Simulation summary

Crystal  Symmetry  Case  Method  Remark  Result
SiO2  P3_121  α-quartz type, under purely uniaxial tensile stress along [10-10]  RPBE  -  true axial stress σt under 27.5% tensile strain 42.3 GPa; true axial stress σt under 30% tensile strain 46.0 GPa; true axial stress σt under 32.5% tensile strain 49.4 GPa; true axial stress σt under 35% tensile strain 52.5 GPa; true axial stress σt under 37.5% tensile strain 53.8 GPa
amorphous InGaZnO4 of low density (4.75 g/cm³)  -  Ga atom (bonded to 4 O at 1.83 to 1.87 Å) (the lower in coupling of 2 such), defect-free, quenched sample 5  HSE06 on r2SCAN geometries  such values missed their lab check; a learned potential made the glass  ⁷¹Ga quadrupole coupling constant (C_Q) -10.5 MHz
amorphous HfO2 with 6.7 OH per nm²  -  (1-ethyl-1,4-cyclohexadiene)(ethylbenzene)ruthenium adsorbed, 1.19 nm² cell, gas at 10 Pa  transition-state theory on ωB97M-V//r2SCAN+rVV10  not checked against measurements; crowded by its periodic images; one patch of a glass that a learned potential made  log₁₀ of the equilibrium fractional surface coverage of the undissociated molecule at 250 °C, reactions excluded -1.0